First-principles data

According to r2SCAN, NaGdAs2O7 [C2] has a mean Bader effective charge Q_B of Na of 0.91 e, a mean Bader effective charge Q_B of Gd of 2.27 e, a mean Bader effective charge Q_B of As of 2.87 e and a mean Bader effective charge Q_B of O of -1.27 e.

At the r2SCAN level, type-I clathrate Ba4Ga3Si20 shows a mean Bader effective charge Q_B of Ba of 1.30 e, a mean Bader effective charge Q_B of Ga of 0.07 e and a mean Bader effective charge Q_B of Si of -0.27 e.

According to r²SCAN+U, Cs5LiFe2F12 [R-3m] has a mean Bader effective charge Q_B of Cs of 0.93 e, a mean Bader effective charge Q_B of Li of 0.91 e, a mean Bader effective charge Q_B of Fe of 2.11 e and a mean Bader effective charge Q_B of F of -0.81 e.

At the r²SCAN+U level, NaCo3(HPO4)2(PO4) [C2/c] shows a mean Bader effective charge Q_B of Na of 0.90 e, a mean Bader effective charge Q_B of Co of 1.49 e, a mean Bader effective charge Q_B of H of 0.67 e, a mean Bader effective charge Q_B of P of 3.88 e and a mean Bader effective charge Q_B of O of -1.53 e.

According to r²SCAN+U, CoSb3(PO4)6 [P1] has a mean Bader effective charge Q_B of Co of 1.97 e, a mean Bader effective charge Q_B of Sb of 3.29 e, a mean Bader effective charge Q_B of P of 3.91 e and a mean Bader effective charge Q_B of O of -1.47 e.

According to r²SCAN+U, CeZrV2O6 [R3] has a mean Bader effective charge Q_B of Ce of 2.10 e, a mean Bader effective charge Q_B of Zr of 2.61 e, a mean Bader effective charge Q_B of V of 1.75 e and a mean Bader effective charge Q_B of O of -1.37 e.

According to r2SCAN, ZrPdCuAl [P-3m1] has a mean Bader effective charge Q_B of Zr of 1.68 e, a mean Bader effective charge Q_B of Pd of -1.76 e, a mean Bader effective charge Q_B of Cu of -1.28 e and a mean Bader effective charge Q_B of Al of 1.37 e.

According to r2SCAN, ordered Hf0.5Ti0.5FeCoAl [P-4m2] has a mean Bader effective charge Q_B of Hf of 1.41 e, a mean Bader effective charge Q_B of Ti of 1.38 e, a mean Bader effective charge Q_B of Fe of -1.41 e, a mean Bader effective charge Q_B of Co of -1.67 e and a mean Bader effective charge Q_B of Al of 1.68 e.

According to r2SCAN, LaAg2ZnF8 [P-1] has a mean Bader effective charge Q_B of Ag of 1.05 e, a mean Bader effective charge Q_B of La of 2.38 e, a mean Bader effective charge Q_B of Zn of 1.53 e and a mean Bader effective charge Q_B of F of -0.75 e.

At the r²SCAN+rVV10 level, C12H24N2O2 [P21/c] shows a mean Bader effective charge Q_B of C of 0.21 e, a mean Bader effective charge Q_B of H of 0.09 e, a mean Bader effective charge Q_B of O of -1.22 e and a mean Bader effective charge Q_B of N of -1.13 e.

At the r2SCAN level, K2Mo2O3(O2)4·4H2O [P-1] shows a mean Bader effective charge Q_B of K of 0.90 e, a mean Bader effective charge Q_B of Mo of 2.76 e, a mean Bader effective charge Q_B of O of -0.82 e and a mean Bader effective charge Q_B of H of 0.63 e.

At the r²SCAN+rVV10 level, Cs2PbNp3S8 [R3m] shows a mean Bader effective charge Q_B of Cs of 0.83 e, a mean Bader effective charge Q_B of Pb of 0.97 e, a mean Bader effective charge Q_B of Np of 2.05 e and a mean Bader effective charge Q_B of S of -1.10 e.

At the r2SCAN level, LaGe [Pnma] shows a mean Bader effective charge Q_B of La of 1.25 e and a mean Bader effective charge Q_B of Ge of -1.25 e.

At the r2SCAN level, Sc2IrAl8 [P4/mmm] shows a mean Bader effective charge Q_B of Sc of 1.30 e, a mean Bader effective charge Q_B of Ir of -5.19 e and a mean Bader effective charge Q_B of Al of 0.32 e.

According to r2SCAN, LaNi2Al [R-3m] has a mean Bader effective charge Q_B of La of 1.38 e, a mean Bader effective charge Q_B of Ni of -1.38 e and a mean Bader effective charge Q_B of Al of 1.38 e.

According to r2SCAN, Y5Cu2Te [I4/mcm] has a mean Bader effective charge Q_B of Y of 1.31 e, a mean Bader effective charge Q_B of Cu of -2.22 e and a mean Bader effective charge Q_B of Te of -1.85 e.

According to r2SCAN, BaIr2GeAs [I4mm] has a mean Bader effective charge Q_B of Ba of 1.33 e, a mean Bader effective charge Q_B of Ir of -0.59 e, a mean Bader effective charge Q_B of Ge of 0.03 e and a mean Bader effective charge Q_B of As of -0.18 e.

At the r²SCAN+rVV10 level, Cs2CeSnSe4 [P2/m] shows a mean Bader effective charge Q_B of Cs of 0.77 e, a mean Bader effective charge Q_B of Ce of 1.84 e, a mean Bader effective charge Q_B of Sn of 0.99 e and a mean Bader effective charge Q_B of Se of -1.09 e.

According to r²SCAN+rVV10, K3Ac2NpSe6 [C2/m] has a mean Bader effective charge Q_B of K of 0.80 e, a mean Bader effective charge Q_B of Ac of 1.99 e, a mean Bader effective charge Q_B of Np of 1.82 e and a mean Bader effective charge Q_B of Se of -1.37 e.

According to r²SCAN+rVV10, FrAuO2 [Cmcm] has a mean Bader effective charge Q_B of Fr of 0.89 e, a mean Bader effective charge Q_B of Au of 1.05 e and a mean Bader effective charge Q_B of O of -0.97 e.

At the r2SCAN level, Y2PdPtIn4 [Amm2] shows a mean Bader effective charge Q_B of Y of 1.68 e, a mean Bader effective charge Q_B of Pd of -1.28 e, a mean Bader effective charge Q_B of Pt of -1.71 e and a mean Bader effective charge Q_B of In of -0.09 e.

At the r2SCAN level, YMg2Zn2 [I4/mmm] shows a mean Bader effective charge Q_B of Y of 1.62 e, a mean Bader effective charge Q_B of Mg of 1.34 e and a mean Bader effective charge Q_B of Zn of -2.15 e.

At the r²SCAN+rVV10 level, Cs4H2S [I-42d] shows a mean Bader effective charge Q_B of Cs of 0.75 e, a mean Bader effective charge Q_B of H of -0.77 e and a mean Bader effective charge Q_B of S of -1.47 e.

At the r2SCAN level, ZrMnP [P21/m] shows a mean Bader effective charge Q_B of Zr of 1.47 e, a mean Bader effective charge Q_B of Mn of 0.24 e and a mean Bader effective charge Q_B of P of -1.71 e.